First-principles data

At the r²SCAN+rVV10 level, a single W adatom on Pd(111) (remark: this method missed its lab check on metal adatoms; the slab's magnetism may be an artefact) shows an adsorption energy from the free atom (negative if bound) of -5.214 eV. According to r²SCAN-D4//ωB97X-D3(BJ), gaseous IrF2⁻ (triplet, anion of: iridium difluoride) (remark: the singlet is spin-contaminated, so the true gap is probably about twice this) has an electronic energy of the singlet relative to the triplet of 0.38 eV. According to r²SCAN+rVV10 with PBEsol's Born charges and ε∞, r-TiO2 (rutile phase) ((110) film strained 25% of the way to the lattice of SnO2, space group Imma, the ideal rutile cell's axes a ≤ b, single domain at 0 K and fixed strain) (remark: this method missed its lab check; functionals disagree on whether it's polar; its symmetry isn't settled; undoped rutile TiO2 comes out much too soft) has a permittivity between fields of ±1 MV/cm (normal to the film) of 163, a polarization induced by 1 MV/cm (normal to the film) of 14.35 μC/cm² and an energy density stored at 1 MV/cm (normal to the film) of 6.45 J/cm³. According to HSE06 on r²SCAN+rVV10 geometries, a freestanding (001)-oriented monoclinic HfO2 (P21/c) thin film with a thickness of 5 cation layers (unpassivated) (remark: not checked against measurements; the k-mesh can miss a band edge) has an electron affinity (from the bulk band edge, mean of both faces) of 2.84 eV. According to detailed balance with unit sticking on r²SCAN+rVV10//rev-vdW-DF2, Al(CH3CH(CH2)CH3)2(Me-amd) adsorbed on Al/Ni-terminated NiAl(110) (Me-amd: N,N'-dimethylacetamidinate) (remark: the same calculation in rev-vdW-DF2 missed its lab check on binding energies) has a log10 of the desorption rate constant in s⁻¹ (200 °C) of 4.0, a log10 of the desorption rate constant in s⁻¹ (300 °C) of 7.0 and a log10 of the desorption rate constant in s⁻¹ (400 °C) of 9.0. According to rev-vdW-DF2, H2 adsorbed on Ru(0001) with a precoverage of 3.9 C2H5 nm⁻² (lateral cell area: 1.02 nm²) (remark: this method missed its lab check on clean surfaces; an adsorbed state may be short-lived) has an adsorption energy (negative if bound) of -0.46 eV. At the transition-state theory on HSE06-D3(BJ)//r²SCAN+rVV10 level, the reaction N-H* + Mo(MeCp)(CO)2(NO) → N-Mo(CO)2(NO)* + MeCpH (Mo(MeCp)(CO)2(NO) = dicarbonyl(methylcyclopentadienyl)(nitrosyl)molybdenum) at a full inhibitor layer of acetylacetone (enol) (bound by Hacac + NH2* → C5H7O2* + NH3; 3.4 per nm²) on a-Si3N4 surface bearing 4.3 NH2 groups and 4.3 NH groups per nm² (supercell area 1.16 nm², p_gas = 10 Pa) (remark: not checked against measurements; from a constrained structure, not a true saddle; its edge-sharing tetrahedra may be unusually reactive; one patch of a glass that a learned potential made; the slab has a lower form; with estimated vibrations) shows a log10 of the rate constant of the reaction from the adsorbed state in s⁻¹ (250 °C) of -43.2. At the rev-vdW-DF2 level, hfac ligand transfer from BHOC(CF3)(CHC(CF3)(O))* to the Cu(111) surface to give BH* (hfac: hexafluoroacetylacetonate) shows a B-O distance in the transition state (breaking bond) of 2.21 Å, a magnitude of the transition state's imaginary frequency (rigid slab) of 216 cm-1, a net Bader charge on the adsorbate in the transition state of -0.69 e and a zero-point correction to the forward barrier of 0.00 eV. At the RPBE//r²SCAN+rVV10 level, the etch reaction LiF(s) + C2H6(g) → Li(C2H5)(g) + HF(g) of LiF bulk [Fm-3m] (remark: only r2SCAN+rVV10 has a lab check's verdict) shows an overall reaction energy per atom removed of 5.08 eV. At the DFT-PBEsol level, Au(Si) in 4H-SiC (hexagonal Si position in the 4H lattice, charge q = -1, 2 unpaired e⁻) (remark: its small supercell probably lowers the symmetry; from a small supercell, whose images affect the defect strongly; rough, as its distortion may be an artifact of one k-point; the force constants are rough; sensitive to a small gap between the defect's levels) shows a stretching force constant between Au and C (the nearest C) of 8.9 eV/Å², a stretching force constant between Au and C (the 2nd nearest C) of 7.9 eV/Å², a stretching force constant between Au and C (the 3rd nearest C) of 7.4 eV/Å² and a stretching force constant between Au and C (the 4th nearest C) of 7.0 eV/Å². At the LAK ΔSCF on r²SCAN geometries level, an O atom (of a hydroxyl; neighbours Ga at 1.88 Å (which has 4 O), Ga at 1.99 Å (5 O); H at 0.974 Å; 0.97 Å from the defect) at an O vacancy holding two H (charge +2; as one H on metal and a hydroxyl; the missing O was bonded to 3 Ga; nearest metals Ga at 1.8 Å, Ga at 1.9 Å, Ga at 2.2 Å, Ga at 3.4 Å and Ga at 3.7 Å) in amorphous gallium zinc oxide with an atomic Ga:Zn ratio of 5:1 (remark: a learned potential made the glass; without the cell's charged background, about 0.2 eV higher per unit of positive charge) shows a core-level O 1s binding-energy shift (relative to its element's mean in the defect-free film) of 1.77 eV. According to ωB97M-V//ωB97X-D3(BJ), the prereaction complex for the ligand exchange Pt(CH2CHCH2)2(g) + AlCl3(g) → Pt(CH2CHCH2)Cl(g) + Al(CH2CHCH2)Cl2(g) (spin multiplicity 1) (remark: not checked against measurements) has an enthalpy at 298 K relative to the separated reactants of -95.6 kJ/mol.